Computed values

ordered Sb₂Se₀.₅Te₂.₅ [#44] was studied in PET-MAD-S 1.6 (machine-learned potential), where its V/N equals 31.2 A^3/atom.